First-principles data

BEEF-vdW gives Cu2HgSnSTe3 (Cm) ([010] axis strained uniaxially by +2%) a calculated electronic band gap of 0.00 eV.

HSEsol+SOC gives Cd4Sb2S (I4/mmm) a calculated electronic band gap of 0.00 eV.

HSE06 predicts that AuNiSn (P-62m) ((11-20) plane strained biaxially by +0.8%) has a calculated electronic band gap of 0.00 eV.

HSE06 gives Pb4Cd2Te5Se (C2/m) (-2% biaxial strain in the (001) plane) a calculated electronic band gap of 0.32 eV.

HSE06 predicts that HfNb3N2 (P4mm) has a calculated electronic band gap of 0.00 eV.

Experimentally, MgSiO3 (enstatite, Pbca) has a band gap of 8.8 eV (300 K, normal-incidence specular reflectance). optB86b-vdW gives MgSiO3 (magnesium metasilicate) (P21/c) a calculated electronic band gap of 4.95 eV.

rVV10 predicts that CaY3Al8 (R3m) ((0001) plane strained biaxially by -3%) has a calculated electronic band gap of 0.00 eV.

rev-vdW-DF2 predicts that K4NiO4 (C2/m) (nonmagnetic calculation) has a calculated electronic band gap of 0.00 eV.